## C₇H₃NO₄Pb (P2₁/c, No. 14)
r2SCAN+rVV10 results
hole mass (along b): 3.2 m_e
hole mass (along a): 6.6 m_e